Within HSE06 on r²SCAN geometries, a Zn atom (bonded to 4 O; 3.47 Å from the defect) at interstitial H (charge -1; as a hydroxyl; nearest metals Zn at 2.5 Å, Ga at 2.7 Å, Zn at 2.7 Å, In at 2.9 Å and In at 2.9 Å) in amorphous indium gallium zinc oxide with an atomic ratio of In:Ga:Zn = 2:1:3 (remark: such values missed their lab check; a learned potential made the glass; it may ionize in a larger cell; metals trap two of the electrons, and in HSE06 such forms are almost never as stable as charge +1; includes a lasting rearrangement of the glass) is found to have a nuclear quadrupole coupling constant C_Q of ⁶⁷Zn of 29.6 MHz. Within HSE06, Ga on Al's site next to interstitial H in alpha-Al2O3 (space group R-3c) (net spin 1 μB at charge -2 and 0 μB at charge -3, in a metastable form at charge -3) (remark: the pair isn't bound at some charges; such barriers missed their lab check, and real ones can be far lower) is found to have a height of the crossing point above the initial-state minimum in the configuration coordinate diagram, electron capture at q = -2 of 0.32 eV and a Marcus barrier for electron capture in charge state -2 of 0.31 eV. Within HISS, an O vacancy with added F near the interface of SiO2 on GaN(1-100) (0.7 Å into the amorphous SiO2 from interface 1) (remark: one site in one model; not checked against measurements) is found to have a fluorine binding energy (positive when bound, relative to the free atom) for a charge-conserving reaction at q = +1 of 6.32 eV, a fluorine binding energy (positive when bound, relative to the free atom) for a charge-conserving reaction at q = 0 of 3.84 eV, an energy gain upon attaching an isolated fluorine atom with the electron chemical potential at the VBM of GaN of 5.80 eV, a BE w.r.t. free F atom (positive = bound, midgap E_F in GaN) of 5.89 eV and a F binding energy E_b (free-atom reference, positive if bound, E_F at the GaN CBM) of 4.06 eV. An In atom (bonded to 6 O at 2.07 to 2.55 Å) in amorphous oxide of In and Ga in the atomic ratio 1:5 (defect-free, quenched sample 5) was studied in HSE06 on r²SCAN geometries (remark: such values missed their lab check, which had only other elements; a learned potential made the glass), where its ¹¹⁵In C_Q equals -268 MHz.